Calculated properties

RhBe (space group No. 198) / r2SCAN / net magnetic moment μ 0.0 μB per atom
CsCl-type CsBr / r2SCAN / net magnetic moment μ 0.0 μB per atom
LaPtH₄ (space group No. 71) / r2SCAN+rVV10 / net magnetic moment μ 0.0 μB per atom
YAl₂SbS₆ (space group No. 6) / r2SCAN+rVV10 / net magnetic moment μ 0.0 μB per atom
ScPd₅H₃ (space group No. 38) / PBEsol / net magnetic moment μ 0.0 μB per atom
Cr₂VN₃ (space group No. 189) / r2SCAN (remark: the magnetic order is undecided) / net magnetic moment μ 0.2 μB per atom
LiPdH (space group No. 131) / PBEsol / net magnetic moment μ 0.0 μB per atom
GaRhO₃ (space group No. 161) / r2SCAN / net magnetic moment μ 0.0 μB per atom
LaScIr₂ (space group No. 225) / r2SCAN (remark: the magnetic order is undecided) / net magnetic moment μ 0.1 μB per atom
SeBr₄ (space group No. 121) / r2SCAN+D4 / net magnetic moment μ 0.0 μB per atom
V2RuSi (space group F-43m) / r2SCAN / net magnetic moment μ 0.5 μB per atom
Zn₂AsPSe₆ (space group No. 157) / rev-vdW-DF2 / net magnetic moment μ 0.0 μB per atom
Pb3O2(OH)Cl (space group Pmc21) / r2SCAN+rVV10 / net magnetic moment μ 0.0 μB per atom
Na₄O(NO₂)₂ (space group No. 69) / r2SCAN+rVV10 / net magnetic moment μ 0.0 μB per atom
WTe₂O₇ (space group No. 31) / r2SCAN+D4 / net magnetic moment μ 0.0 μB per atom
MgZrN2 (space group P-6m2) / r2SCAN+rVV10 / net magnetic moment μ 0.0 μB per atom
Mg₂Rh₅BeB₂ (space group No. 127) / r2SCAN / net magnetic moment μ 0.0 μB per atom
AcBeSnH (space group No. 156) / r2SCAN / net magnetic moment μ 0.0 μB per atom
ScSiB3O8 (space group P212121) / r2SCAN / net magnetic moment μ 0.0 μB per atom
BaCoP (space group No. 198) / r2SCAN / net magnetic moment μ 0.0 μB per atom
Hf₆OsTe₂ (space group No. 189) / rev-vdW-DF2 / net magnetic moment μ 0.0 μB per atom
β-Ta₂N / PBEsol / net magnetic moment μ 0.0 μB per atom
Na₄Al₃Si₃O₁₂Cl (space group No. 173) / r2SCAN / net magnetic moment μ 0.0 μB per atom
LuNi₅ (space group No. 191) / r2SCAN / net magnetic moment μ 0.3 μB per atom